| Compound | Space group | System | Theory | Vacuum work function [eV] | experiment |
|---|---|---|---|---|---|
| Pd | Fm-3m | (001) surface, 21.3 Å film | rVV10 | 5.40 | Pd (Fm-3m): work function = 4.99 eV (Richardson value, thermionic emission) |
| ordered Zr0.5Hf0.5N | P4/mmm | (110) facet, film thickness 9.1 Å | LDA | 2.30 | - |
| TiMoSi2 | - | thin film exposing the (100) face, thickness ≈ 8 Å, indices referred to the ordered cell, Zr substituted for the outermost Ti | r2SCAN | 3.80 | - |
| ordered Hf0.5Zr0.5C | R-3m | (11-20) facet, film thickness 9.9 Å | PBE | 3.36 | - |